Calculated properties

monoclinic HfO2, C–Y defect pair (C_O–Y_Hf), charge +2, spin 1/2, on the O site with 3 Hf at a mean 2.08 Å, about C1 symmetry, nucleus: Hf with 6 O at 2.03 to 2.28 Å and 1 C at 2.52 Å, 2.52 Å from the atom with the most spin by PBEsol on HSE06 geometries (remark: the isotropic part lacks core polarization) => isotropic component of the ¹⁷⁷Hf hyperfine tensor 62.3 MHz, ¹⁷⁷Hf dipolar HFC A_dip (A∥ = A_iso + 2A_dip) 6.57 MHz